Simulation summary

## FeCo3 (P-3m1), (10-10) surface, 6.4 Å film
hybrid DFT (HSE06) results
remark: doubtful: it includes the strain energy of another functional's geometry
surface energy: 1.52 J/m²